Simulation summary

TiRh₄Zn₂Si [P4/mmm]; r2SCAN meta-GGA; Ti 3d electron count per atom (filled states): 2.8; mean energy of the filled titanium 3d states measured from the Fermi level: -3.09 eV; Rh 4d electron count per atom (filled states): 8.5; mean energy of the filled rhodium 4d states measured from the Fermi level: -3.33 eV; Zn 3d electron count per atom (filled states): 10; mean energy of the filled zinc 3d states measured from the Fermi level: -7.72 eV